At the r2SCAN+rVV10 level, an isolated slab with 8 metal-atom layers built from bulk ferroelectric Pca21 Hf0.5Zr0.5O2 in the (110) orientation ([001] polar axis, layer-by-layer Hf/Zr ordering, peroxide-type O adsorption on both faces (3 added O per face per 37 Å²)) (remark: not checked against measurements) shows an effective coordination number in cation layer 7, counted from the surface with the higher vacuum level of 6.7 and an effective coordination number in cation layer 8, counted from the surface with the higher vacuum level of 6.9.